Relaxed structures from a DFT study of these cases:
- interstitial O in CaSi (Cmcm)
- interstitial O next to a vacancy of Ca in CaSi (Cmcm)
- off-center O on Si's site in CaSi (Cmcm)

They can include metastable forms and reference structures, such as a clean host or a free molecule. Learned potentials proposed many of the starting structures, and made any amorphous part.

A periodic cell (Ca96OSi96), relaxed in r2SCAN:
193
Lattice="18.1687 0 0 -9.0843 10.7048 -11.6969 -9.0843 10.7048 11.6969" pbc="T T T"
Si -6.807 11.433 -10.72
Si -2.269 11.437 -10.721
Si 6.833 11.399 -10.695
Si 2.281 11.452 -10.723
Si 6.823 9.944 -8.76
Si -6.808 9.963 -8.769
Si -2.269 9.965 -8.771
Si 2.274 9.972 -8.776
Ca -9.077 12.181 -8.771
Ca -4.539 12.184 -8.771
Ca -0.003 12.184 -8.77
Ca 4.549 12.179 -8.769
Ca -4.539 9.221 -6.82
Ca 0.002 9.221 -6.823
Ca 4.539 9.22 -6.823
Ca 9.09 9.217 -6.816
Si -6.81 11.435 -6.821
Si -2.27 11.437 -6.821
Si 2.271 11.441 -6.825
Si 6.818 11.434 -6.826
Ca -11.357 14.571 -6.837
Ca -6.811 14.572 -6.822
Ca -2.275 14.573 -6.819
Ca 2.265 14.573 -6.827
Si 0.013 4.616 -4.871
Si 4.542 4.619 -4.876
Si 9.064 4.623 -4.879
Si 13.608 4.609 -4.862
Ca -2.27 6.831 -4.862
Ca 2.271 6.836 -4.876
Ca 6.807 6.837 -4.877
Ca 11.361 6.834 -4.864
Si -6.813 9.968 -4.869
Si -2.269 9.968 -4.872
Si 2.272 9.971 -4.875
Si 6.812 9.974 -4.872
Ca -9.084 12.189 -4.876
Ca -4.542 12.188 -4.873
Ca 0.001 12.189 -4.876
Ca 4.542 12.188 -4.877
Si -9.086 15.321 -4.877
Si -4.544 15.322 -4.872
Si -0.001 15.321 -4.875
Si 4.541 15.32 -4.881
Ca -2.264 3.839 -2.871
Ca 2.278 3.868 -2.925
Ca 6.807 3.871 -2.927
Ca 11.296 3.869 -2.939
Si -4.517 6.118 -2.915
Si 0.006 6.094 -2.923
Si 4.539 6.087 -2.925
Si 9.067 6.098 -2.929
Ca -4.543 9.234 -2.919
Ca 0.005 9.227 -2.926
Ca 4.54 9.226 -2.925
Ca 9.077 9.23 -2.927
Si -6.816 11.445 -2.925
Si -2.269 11.446 -2.927
Si 2.272 11.442 -2.926
Si 6.811 11.444 -2.925
Ca -11.355 14.575 -2.926
Ca -6.815 14.576 -2.925
Ca -2.271 14.575 -2.925
Ca 2.273 14.574 -2.925
Si -13.624 16.789 -2.928
Si -9.086 16.793 -2.926
Si -4.544 16.794 -2.923
Si 0.003 16.789 -2.924
Ca 0.018 1.461 -0.975
Ca 4.545 1.478 -0.975
Ca 9.082 1.484 -0.975
Ca 13.681 1.505 -0.975
O 14.691 3.529 -0.975
Si 0.061 4.626 -0.975
Si 4.547 4.62 -0.975
Si 9.04 4.63 -0.975
Si 13.452 4.698 -0.975
Ca 2.272 6.837 -0.975
Ca 6.805 6.84 -0.975
Ca -2.249 6.892 -0.975
Ca 11.291 6.869 -0.975
Si -6.818 9.977 -0.975
Si -2.269 9.982 -0.975
Si 2.273 9.975 -0.975
Si 6.809 9.975 -0.975
Ca -9.086 12.192 -0.975
Ca -4.543 12.194 -0.975
Ca 0.002 12.19 -0.975
Ca 4.541 12.19 -0.975
Si -9.085 15.323 -0.975
Si -4.543 15.324 -0.975
Si 0.001 15.319 -0.975
Si 4.544 15.32 -0.975
Ca -11.355 17.538 -0.975
Ca -6.815 17.543 -0.975
Ca -2.269 17.536 -0.975
Ca 2.276 17.534 -0.975
Ca -2.264 3.839 0.921
Ca 2.278 3.868 0.976
Ca 6.807 3.871 0.977
Ca 11.296 3.869 0.989
Si -4.517 6.118 0.966
Si 0.006 6.094 0.974
Si 4.539 6.087 0.976
Si 9.067 6.098 0.98
Ca -4.543 9.234 0.97
Ca 0.005 9.227 0.977
Ca 4.54 9.226 0.976
Ca 9.077 9.23 0.978
Si -6.816 11.445 0.976
Si -2.269 11.446 0.978
Si 2.272 11.442 0.976
Si 6.811 11.444 0.975
Ca -11.355 14.575 0.977
Ca -6.815 14.576 0.975
Ca -2.271 14.575 0.975
Ca 2.273 14.574 0.976
Si -13.624 16.789 0.978
Si -9.086 16.793 0.977
Si -4.544 16.794 0.974
Si 0.003 16.789 0.974
Ca -13.622 19.922 0.976
Ca -9.082 19.928 0.974
Ca -4.541 19.928 0.973
Ca 0.014 19.914 0.979
Si 0.013 4.616 2.922
Si 4.542 4.619 2.926
Si 9.064 4.623 2.93
Si 13.608 4.609 2.912
Ca -2.27 6.831 2.913
Ca 2.271 6.836 2.926
Ca 6.807 6.837 2.928
Ca 11.361 6.834 2.915
Si -6.813 9.968 2.92
Si -2.269 9.968 2.922
Si 2.272 9.971 2.926
Si 6.812 9.974 2.923
Ca -9.084 12.189 2.926
Ca -4.542 12.188 2.923
Ca 0.001 12.189 2.926
Ca 4.542 12.188 2.928
Si -9.086 15.321 2.928
Si -4.544 15.322 2.923
Si -0.001 15.321 2.926
Si 4.541 15.32 2.931
Ca -11.355 17.536 2.929
Ca -6.814 17.54 2.924
Ca -2.271 17.532 2.925
Ca 2.273 17.536 2.926
Si -4.541 6.075 4.865
Si 0 6.084 4.87
Si 4.539 6.087 4.874
Si 9.085 6.09 4.874
Ca -4.539 9.221 4.87
Ca 0.002 9.221 4.874
Ca 4.539 9.22 4.873
Ca 9.09 9.217 4.866
Si -6.81 11.435 4.871
Si -2.27 11.437 4.872
Si 2.271 11.441 4.876
Si 6.818 11.434 4.876
Ca -11.357 14.571 4.887
Ca -6.811 14.572 4.872
Ca -2.275 14.573 4.87
Ca 2.265 14.573 4.877
Si -13.625 16.78 4.883
Si -9.084 16.789 4.878
Si -4.545 16.792 4.873
Si 0.001 16.795 4.873
Ca -2.271 6.831 6.819
Ca 2.27 6.836 6.823
Ca 6.814 6.828 6.823
Ca 11.358 6.831 6.821
Si 6.823 9.944 6.81
Si -6.808 9.963 6.819
Si -2.269 9.965 6.822
Si 2.274 9.972 6.826
Ca -9.077 12.181 6.822
Ca -4.539 12.184 6.821
Ca -0.003 12.184 6.821
Ca 4.549 12.179 6.819
Si 6.833 11.399 8.745
Ca -4.538 9.218 8.772
Ca 0.003 9.223 8.774
Ca 4.543 9.223 8.774
Ca 9.098 9.209 8.769
Si -6.807 11.433 8.77
Si -2.269 11.437 8.771
Si 2.281 11.452 8.773
Si -6.805 9.962 10.722
Si -2.268 9.967 10.722
Si 2.272 9.981 10.722
Si 6.828 9.956 10.722

A periodic cell (Ca95OSi96), relaxed in r2SCAN:
192
Lattice="18.1687 0 0 -9.0843 10.7048 -11.6969 -9.0843 10.7048 11.6969" pbc="T T T"
Si -6.822 11.447 -10.73
Si -2.27 11.437 -10.723
Si 6.835 11.374 -10.704
Si 2.294 11.459 -10.733
Si 6.826 9.944 -8.756
Si -6.813 9.975 -8.778
Si -2.269 9.966 -8.777
Si 2.28 9.981 -8.783
Ca -9.082 12.186 -8.78
Ca -4.543 12.184 -8.774
Ca 0.001 12.183 -8.774
Ca 4.558 12.184 -8.781
Ca -4.539 9.217 -6.819
Ca 0.001 9.218 -6.825
Ca 4.542 9.223 -6.826
Ca 9.09 9.221 -6.819
Si -6.813 11.441 -6.825
Si -2.269 11.427 -6.82
Si 2.274 11.444 -6.828
Si 6.818 11.44 -6.829
Ca -11.355 14.581 -6.841
Ca -6.811 14.573 -6.824
Ca -2.273 14.565 -6.822
Ca 2.271 14.573 -6.83
Si 0.04 4.64 -4.875
Si 4.554 4.624 -4.877
Si 9.053 4.628 -4.881
Si 13.568 4.642 -4.872
Ca 2.291 6.842 -4.875
Ca 6.806 6.844 -4.881
Ca 11.338 6.845 -4.869
Si -2.267 9.948 -4.872
Si -6.817 9.977 -4.874
Si 2.276 9.975 -4.878
Si 6.813 9.982 -4.874
Ca -9.085 12.193 -4.876
Ca -4.539 12.176 -4.872
Ca 0 12.178 -4.874
Ca 4.543 12.192 -4.878
Si -9.085 15.325 -4.876
Si -4.544 15.312 -4.872
Si 0.003 15.311 -4.877
Si 4.542 15.324 -4.881
Ca -2.269 6.725 -4.798
Ca 2.297 3.887 -2.923
Ca 6.807 3.871 -2.926
Ca 11.291 3.893 -2.949
Si -4.58 6.14 -2.947
Si 0.065 6.08 -2.921
Si 4.558 6.09 -2.925
Si 9.047 6.098 -2.929
Ca -4.544 9.212 -2.922
Ca 0.006 9.203 -2.926
Ca 4.545 9.232 -2.925
Ca 9.074 9.235 -2.925
Si -6.817 11.443 -2.924
Si -2.268 11.422 -2.925
Si 2.274 11.441 -2.926
Si 6.811 11.451 -2.924
Ca -11.355 14.58 -2.926
Ca -6.816 14.573 -2.924
Ca -2.27 14.561 -2.925
Ca 2.275 14.571 -2.926
Si -13.625 16.794 -2.928
Si -9.085 16.797 -2.925
Si -4.543 16.78 -2.923
Si 0.004 16.777 -2.925
Ca -0.066 1.517 -1.026
Ca 4.542 1.484 -0.975
Ca 9.087 1.489 -0.976
Ca 13.744 1.525 -1.017
Si 4.558 4.628 -0.972
Si 9.028 4.631 -0.975
Si 0.101 4.656 -0.963
Si 13.45 4.735 -0.996
Ca -2.259 6.755 -1.048
Ca 2.298 6.848 -0.974
Ca 6.806 6.847 -0.971
Ca 11.293 6.85 -0.977
Si -2.268 9.949 -0.976
Si -6.82 9.977 -0.971
Si 2.277 9.978 -0.972
Si 6.811 9.984 -0.971
Ca -9.086 12.196 -0.973
Ca -4.54 12.18 -0.976
Ca 0 12.177 -0.975
Ca 4.542 12.195 -0.973
Si -9.085 15.327 -0.974
Si -4.545 15.312 -0.974
Si 0.004 15.309 -0.975
Si 4.544 15.325 -0.976
Ca -11.354 17.544 -0.974
Ca -6.811 17.542 -0.974
Ca -2.268 17.513 -0.969
Ca 2.273 17.535 -0.975
O 14.589 3.542 -0.834
Ca -2.257 3.836 0.897
Ca 2.279 3.871 0.968
Ca 6.808 3.87 0.978
Ca 11.311 3.877 0.98
Si 0.025 6.108 0.974
Si 4.546 6.089 0.982
Si 9.065 6.096 0.981
Si -4.53 6.155 0.975
Ca -4.543 9.23 0.972
Ca 0.005 9.222 0.978
Ca 4.543 9.232 0.982
Ca 9.077 9.234 0.981
Si -6.819 11.446 0.978
Si -2.268 11.428 0.973
Si 2.275 11.445 0.98
Si 6.811 11.454 0.979
Ca -11.355 14.582 0.982
Ca -6.818 14.574 0.978
Ca -2.271 14.565 0.976
Ca 2.276 14.573 0.978
Si -13.624 16.793 0.977
Si -9.085 16.795 0.978
Si -4.545 16.783 0.975
Si 0.004 16.779 0.975
Ca -13.629 19.93 0.97
Ca -9.077 19.934 0.968
Ca -4.541 19.925 0.972
Ca 0.015 19.914 0.975
Si 0.018 4.631 2.919
Si 4.544 4.614 2.926
Si 9.069 4.617 2.927
Si 13.611 4.625 2.906
Ca -2.265 6.834 2.9
Ca 2.28 6.844 2.935
Ca 6.809 6.837 2.934
Ca 11.358 6.842 2.917
Si -6.819 9.98 2.93
Si -2.269 9.968 2.929
Si 2.278 9.981 2.936
Si 6.813 9.985 2.927
Ca -9.088 12.196 2.936
Ca -4.545 12.185 2.926
Ca 0.005 12.186 2.929
Ca 4.546 12.196 2.938
Si -9.086 15.332 2.936
Si -4.545 15.315 2.924
Si 0 15.314 2.926
Si 4.54 15.331 2.936
Ca -11.355 17.541 2.939
Ca -6.809 17.546 2.919
Ca -2.27 17.529 2.921
Ca 2.268 17.544 2.918
Si -4.539 6.08 4.863
Si 0.003 6.089 4.873
Si 4.541 6.079 4.874
Si 9.089 6.081 4.872
Ca -4.546 9.226 4.875
Ca 0.008 9.228 4.881
Ca 4.54 9.222 4.879
Ca 9.09 9.219 4.872
Si -6.824 11.448 4.882
Si -2.27 11.437 4.875
Si 6.816 11.422 4.891
Si 2.285 11.453 4.887
Ca -11.359 14.587 4.921
Ca -6.814 14.575 4.884
Ca -2.276 14.571 4.869
Ca 2.266 14.577 4.883
Si -13.637 16.799 4.88
Si -9.073 16.804 4.88
Si -4.542 16.792 4.868
Si -0.004 16.795 4.867
Ca -2.271 6.837 6.819
Ca 2.275 6.837 6.825
Ca 6.815 6.809 6.817
Ca 11.355 6.833 6.821
Si 6.819 9.885 6.793
Si -6.821 9.979 6.824
Si -2.27 9.966 6.825
Si 2.285 9.985 6.83
Ca -4.543 12.189 6.824
Ca -0.001 12.188 6.824
Ca -9.143 12.223 6.872
Ca 4.614 12.229 6.88
Ca -4.547 9.227 8.773
Ca 0.009 9.23 8.774
Ca 4.54 9.212 8.774
Ca 9.101 9.201 8.771
Si 6.832 11.284 8.758
Si -2.271 11.438 8.772
Si -6.826 11.451 8.772
Si 2.293 11.461 8.776
Si 6.831 9.884 10.742
Si -6.819 9.979 10.72
Si -2.27 9.968 10.72
Si 2.278 9.985 10.719

A periodic cell (Ca95OSi96), relaxed in r2SCAN:
192
Lattice="18.1687 0 0 -9.0843 10.7048 -11.6969 -9.0843 10.7048 11.6969" pbc="T T T"
Si -6.787 11.448 -10.716
Si -2.258 11.434 -10.716
Si 2.269 11.444 -10.722
Si 6.799 11.432 -10.741
Si -6.816 9.972 -8.778
Si -2.271 9.965 -8.772
Si 2.266 9.977 -8.77
Si 6.804 9.993 -8.776
Ca -9.086 12.188 -8.787
Ca -4.534 12.184 -8.767
Ca 0 12.187 -8.767
Ca 4.537 12.195 -8.777
Ca -4.54 9.213 -6.819
Ca -0.003 9.217 -6.818
Ca 4.541 9.231 -6.823
Ca 9.079 9.229 -6.831
Si -6.814 11.438 -6.827
Si -2.27 11.425 -6.815
Si 2.269 11.446 -6.821
Si 6.81 11.451 -6.826
Ca -11.359 14.579 -6.831
Ca -6.818 14.567 -6.829
Ca -2.27 14.568 -6.822
Ca 2.271 14.579 -6.822
Si 4.569 4.634 -4.879
Si 9.071 4.628 -4.878
Si 13.588 4.632 -4.876
Si 0.052 4.653 -4.882
Ca 2.298 6.847 -4.873
Ca 6.817 6.848 -4.879
Ca 11.336 6.84 -4.872
Si -2.272 9.943 -4.868
Si -6.818 9.969 -4.877
Si 2.273 9.976 -4.874
Si 6.812 9.981 -4.877
Ca -9.085 12.189 -4.875
Ca -4.541 12.172 -4.871
Ca -0.003 12.181 -4.87
Ca 4.541 12.195 -4.873
Si -9.088 15.317 -4.875
Si -4.55 15.303 -4.876
Si 0.002 15.325 -4.87
Si 4.54 15.327 -4.874
Ca -2.27 6.717 -4.797
Ca 2.315 3.9 -2.924
Ca 6.82 3.875 -2.924
Ca 11.331 3.883 -2.924
Si -4.603 6.075 -2.924
Si 0.066 6.086 -2.924
Si 4.571 6.099 -2.924
Si 9.066 6.092 -2.924
Ca -4.545 9.195 -2.924
Ca 0.002 9.2 -2.924
Ca 4.548 9.234 -2.924
Ca 9.079 9.229 -2.924
Si -6.815 11.435 -2.924
Si -2.272 11.418 -2.924
Si 2.27 11.443 -2.924
Si 6.813 11.447 -2.924
Ca -11.359 14.578 -2.924
Ca -6.819 14.563 -2.924
Ca -2.27 14.564 -2.924
Ca 2.268 14.581 -2.924
Si -13.627 16.796 -2.924
Si -9.089 16.787 -2.924
Si -4.552 16.767 -2.924
Si -0.004 16.808 -2.924
Ca -2.27 6.717 -1.051
Ca 4.584 1.494 -0.966
Ca 9.09 1.484 -0.972
Ca 13.642 1.517 -1
Ca 0.031 1.564 -0.985
Si 4.569 4.634 -0.969
Si 9.071 4.628 -0.97
Si 13.588 4.632 -0.973
Si 0.052 4.653 -0.966
Ca 2.298 6.847 -0.975
Ca 6.817 6.848 -0.969
Ca 11.336 6.84 -0.976
Si -2.272 9.943 -0.98
Si -6.818 9.969 -0.972
Si 2.273 9.976 -0.975
Si 6.812 9.981 -0.971
Ca -9.085 12.189 -0.973
Ca -4.541 12.172 -0.977
Ca -0.003 12.181 -0.979
Ca 4.541 12.195 -0.976
Si -9.088 15.317 -0.973
Si -4.55 15.303 -0.972
Si 0.002 15.325 -0.979
Si 4.54 15.327 -0.974
Ca -11.354 17.539 -0.971
Ca -6.821 17.526 -0.968
Ca -2.278 17.513 -0.972
Ca 2.264 17.556 -0.983
Si -2.364 20.534 -0.902
Ca -2.273 3.879 0.933
Ca 2.287 3.881 0.971
Ca 6.819 3.873 0.983
Ca 11.35 3.874 0.97
Si -4.553 6.095 0.968
Si 0.013 6.104 0.973
Si 4.55 6.096 0.985
Si 9.081 6.095 0.982
Ca -4.54 9.213 0.971
Ca -0.003 9.217 0.969
Ca 4.541 9.231 0.975
Ca 9.079 9.229 0.983
Si -6.814 11.438 0.979
Si -2.27 11.425 0.967
Si 2.269 11.446 0.973
Si 6.81 11.451 0.977
Ca -11.359 14.579 0.982
Ca -6.818 14.567 0.981
Ca -2.27 14.568 0.974
Ca 2.271 14.579 0.974
Si -13.629 16.796 0.976
Si -9.088 16.784 0.98
Si -4.551 16.775 0.978
Si 0.001 16.791 0.974
Ca -13.627 19.93 0.972
Ca -9.084 19.926 0.978
Ca -4.569 19.914 0.988
Ca -0.01 19.935 0.952
Si 0.001 4.622 2.91
Si 4.545 4.61 2.923
Si 9.086 4.619 2.928
Si 13.624 4.627 2.916
Ca -2.273 6.835 2.909
Ca 2.274 6.839 2.93
Ca 6.812 6.84 2.938
Ca 11.351 6.844 2.931
Si -6.816 9.972 2.93
Si -2.271 9.965 2.923
Si 2.266 9.977 2.922
Si 6.804 9.993 2.928
Ca -9.086 12.188 2.938
Ca -4.534 12.184 2.918
Ca 0 12.187 2.918
Ca 4.537 12.195 2.928
Si -9.084 15.327 2.939
Si -4.539 15.314 2.925
Si 0.001 15.324 2.921
Si 4.539 15.332 2.932
Ca -11.357 17.54 2.94
Ca -6.81 17.544 2.918
Ca -2.272 17.545 2.911
Ca 2.267 17.549 2.917
Si -4.544 6.091 4.872
Si -0.003 6.08 4.868
Si 4.534 6.07 4.871
Si 9.085 6.087 4.875
Ca -4.542 9.226 4.876
Ca 0 9.221 4.87
Ca 4.515 9.209 4.86
Ca 9.075 9.23 4.896
Si -6.787 11.448 4.868
Si -2.258 11.434 4.867
Si 2.269 11.444 4.874
Si 6.799 11.432 4.893
Ca -11.357 14.584 4.916
Ca -6.797 14.586 4.878
Ca -2.265 14.578 4.866
Ca 2.265 14.579 4.879
Si -13.638 16.8 4.881
Si -9.071 16.809 4.876
Si -4.534 16.801 4.864
Si -0.003 16.799 4.866
Ca -2.27 6.834 6.819
Ca 2.263 6.822 6.816
Ca 6.806 6.808 6.821
Ca 11.349 6.851 6.831
Si 6.721 9.83 6.75
Si -6.814 10 6.836
Si -2.265 9.969 6.822
Si 2.249 9.972 6.818
Ca -4.501 12.199 6.814
Ca 0.005 12.189 6.82
Ca 4.557 12.221 6.848
Ca -9.054 12.269 6.833
Ca -4.523 9.227 8.773
Ca 0.008 9.221 8.773
Ca 4.471 9.164 8.773
Ca 9.053 9.375 8.773
Si 6.671 11.194 8.773
Si -2.231 11.435 8.773
Si 2.272 11.44 8.773
Si -6.622 11.465 8.773
O -9.918 11.753 8.773
Si -6.814 10 10.709
Si -2.265 9.969 10.724
Si 2.249 9.972 10.727

A periodic cell (Ca96OSi95), relaxed in r2SCAN:
192
Lattice="18.1687 0 0 -9.0843 10.7048 -11.6969 -9.0843 10.7048 11.6969" pbc="T T T"
Si 6.791 11.345 -10.684
Si -6.858 11.432 -10.745
Si -2.274 11.439 -10.739
Si 2.307 11.442 -10.737
Si -6.823 9.975 -8.788
Si -2.274 9.973 -8.788
Si 2.275 9.977 -8.778
Ca -9.104 12.187 -8.794
Ca -4.56 12.184 -8.797
Ca 0.008 12.183 -8.789
Ca 4.549 12.189 -8.77
Si 6.812 9.995 -8.714
Ca -4.548 9.234 -6.836
Ca 0 9.228 -6.833
Ca 4.541 9.219 -6.81
Ca 9.081 9.222 -6.816
Si -6.826 11.443 -6.836
Si -2.274 11.446 -6.839
Si 2.275 11.442 -6.825
Si 6.811 11.456 -6.787
Ca -11.357 14.583 -6.813
Ca -6.822 14.571 -6.83
Ca -2.276 14.562 -6.839
Ca 2.278 14.567 -6.828
Si -0.013 4.627 -4.875
Si 4.53 4.607 -4.867
Si 9.093 4.611 -4.867
Si 13.621 4.677 -4.879
Ca 2.27 6.834 -4.875
Ca 6.811 6.827 -4.87
Ca 11.341 6.848 -4.878
Ca -2.273 6.876 -4.895
Si -6.817 9.978 -4.881
Si -2.272 9.983 -4.883
Si 2.271 9.969 -4.875
Si 6.811 9.973 -4.864
Ca -9.086 12.196 -4.871
Ca -4.546 12.188 -4.885
Ca 0.001 12.183 -4.881
Ca 4.54 12.192 -4.866
Si -9.081 15.329 -4.871
Si -4.546 15.306 -4.88
Si 0.004 15.297 -4.88
Si 4.541 15.325 -4.869
Ca 2.222 3.855 -2.915
Ca 6.809 3.863 -2.924
Ca 11.382 3.885 -2.919
Ca -2.323 4.09 -2.906
Si 0.008 6.126 -2.932
Si 4.533 6.077 -2.925
Si 9.08 6.085 -2.923
Si -4.576 6.158 -2.921
Ca -4.544 9.246 -2.928
Ca 0 9.234 -2.925
Ca 4.539 9.217 -2.924
Ca 9.082 9.224 -2.927
Si -6.815 11.446 -2.929
Si -2.269 11.446 -2.925
Si 2.272 11.438 -2.922
Si 6.811 11.435 -2.925
Ca -11.354 14.582 -2.924
Ca -6.816 14.573 -2.926
Ca -2.271 14.565 -2.926
Ca 2.276 14.567 -2.924
Si -13.631 16.797 -2.923
Si -9.076 16.801 -2.924
Si -4.537 16.765 -2.925
Si 0 16.755 -2.924
Ca -0.725 1.486 -1.413
Ca 13.898 1.528 -1.097
Ca 4.5 1.471 -0.989
Ca 9.118 1.479 -0.985
Si -0.025 4.65 -0.981
Si 4.521 4.602 -0.981
Si 9.087 4.611 -0.979
Ca 2.266 6.831 -0.975
Ca 6.805 6.826 -0.978
Ca -2.276 6.882 -0.952
Ca 11.334 6.857 -0.967
Si -6.814 9.978 -0.978
Si -2.267 9.984 -0.968
Si 2.274 9.969 -0.969
Si 6.81 9.969 -0.987
Ca -9.085 12.194 -0.984
Ca -4.541 12.186 -0.971
Ca 0.007 12.182 -0.966
Ca 4.541 12.191 -0.979
Si -9.082 15.329 -0.978
Si -4.548 15.298 -0.971
Si 0.01 15.294 -0.969
Si 4.541 15.326 -0.977
Ca -11.353 17.547 -0.98
Ca -6.799 17.536 -0.973
Ca 2.258 17.534 -0.974
Si 13.602 4.71 -0.94
Ca -2.269 17.476 -0.924
Si -2.297 20.423 -0.784
Ca 2.216 3.837 0.941
Si 6.812 11.448 0.938
Ca -2.285 3.902 0.988
Ca 6.807 3.86 0.963
Ca 11.377 3.864 0.961
Si -4.555 6.142 1.007
Si -0.011 6.103 0.984
Si 4.53 6.072 0.968
Si 9.08 6.079 0.974
Ca -4.54 9.241 0.985
Ca 0.01 9.229 0.989
Ca 4.543 9.218 0.97
Ca 9.082 9.22 0.959
Si -6.815 11.444 0.972
Si -2.263 11.445 0.989
Si 2.285 11.437 0.988
Ca -11.354 14.582 0.964
Ca -6.822 14.567 0.978
Ca -2.267 14.557 0.993
Ca 2.283 14.564 0.982
Si -4.551 16.744 0.997
Si 0.012 16.745 0.997
Si -13.629 16.796 0.97
Si -9.081 16.799 0.971
Ca -13.643 19.936 0.952
Ca -9.071 19.934 0.96
Ca -4.545 19.895 0.997
Ca -0.013 19.923 0.972
Si -0.009 4.628 2.927
Si 4.525 4.596 2.905
Si 9.089 4.592 2.906
Si 13.626 4.636 2.927
Ca 2.277 6.831 2.922
Ca 6.807 6.822 2.924
Ca 11.344 6.836 2.929
Ca -2.271 6.854 2.943
Si -6.813 9.97 2.918
Si -2.259 9.976 2.942
Si 2.294 9.976 2.948
Si 6.817 9.996 2.87
Ca -9.088 12.185 2.907
Ca -4.543 12.181 2.937
Ca 4.562 12.188 2.941
Si -9.088 15.326 2.919
Si -4.55 15.292 2.945
Si 0.015 15.29 2.948
Si 4.546 15.335 2.921
Ca -6.812 17.532 2.929
Ca -2.268 17.532 2.907
Ca 2.263 17.534 2.925
Ca -11.354 17.553 2.91
Ca 0.022 12.18 2.95
Ca 9.084 9.184 4.844
Si 6.845 11.379 4.839
Si 9.087 6.047 4.855
Si -4.545 6.092 4.883
Si 0.004 6.092 4.877
Si 4.537 6.06 4.857
Ca -4.545 9.229 4.889
Ca 0.025 9.233 4.897
Ca 4.591 9.238 4.903
Si -6.829 11.431 4.871
Si -2.266 11.441 4.894
Si 2.324 11.439 4.905
Ca -11.363 14.598 4.854
Ca -6.828 14.568 4.879
Ca -2.27 14.565 4.887
Ca 2.312 14.551 4.905
Si -13.628 16.82 4.86
Si -9.09 16.796 4.867
Si -4.544 16.781 4.876
Si 0.002 16.78 4.876
Si 6.892 9.853 6.718
Ca -9.143 12.165 6.74
Ca -2.268 6.842 6.831
Ca 2.289 6.838 6.824
Ca 6.819 6.804 6.783
Ca 11.344 6.825 6.822
Si -6.818 9.961 6.825
Si -2.259 9.968 6.834
Si 2.328 9.975 6.842
Ca -4.582 12.181 6.837
Ca 0.039 12.181 6.84
Ca 5.059 12.232 7.201
Ca 9.005 9.147 8.768
Ca -4.571 9.226 8.773
Ca 0.039 9.233 8.776
Ca 4.661 9.17 8.79
Si -7.001 11.441 8.775
Si -2.278 11.444 8.773
Si 2.41 11.449 8.779
O 6.398 12.702 9.052
Si -6.847 9.968 10.71
Si -2.267 9.97 10.713
Si 2.3 9.973 10.719
